DFT results

Cs$_2$ZnCoO$_4$ (space group Cmc2$_1$) / r²SCAN / magnetic moment per atom 0.00 μ_B/atom